DFT results

At the r²SCAN+rVV10 level, ordered TiTe1.5S0.5 (P-3m1) shows a formation energy of -1.00 eV/atom. According to r²SCAN+rVV10, Hg2CdZnTe4 (R3m) has a formation energy of -0.33 eV/atom. At the DFT (LDA) level, Sc4NbGe3 (I4/mcm) shows a formation energy of -0.84 eV/atom. At the DFT-r2SCAN level, TaPt5Zn (P4/mmm) shows a formation energy of -0.63 eV/atom. According to DFT-r2SCAN, Ta2Nb3Ni17TlSb2 (P4/mmm) has a formation energy of -0.24 eV/atom. According to r²SCAN+rVV10, CaAg2Cd10 (Fmmm) has a formation energy of -0.12 eV/atom. According to DFT-r2SCAN, Pt2B (P-3m1) has a formation energy of -0.18 eV/atom. At the DFT-PBEsol level, ZrSiO (P4/nmm) shows a formation energy of -1.89 eV/atom. At the DFT-PBEsol level, Hg4CdTe5 (P21) shows a formation energy of -0.16 eV/atom. At the r²SCAN+U level, CrMoO4 (I4_1md) shows a formation energy of -2.16 eV/atom. In experiments on TaB2 (P6/mmm), the formation enthalpy is -209.2 kJ/mol (298 K). According to DFT-r2SCAN, AlB2-type tantalum diboride (P6/mmm) has a formation energy of -0.68 eV/atom. According to DFT-r2SCAN, TbTiSi (P4/nmm) has a formation energy of -0.73 eV/atom.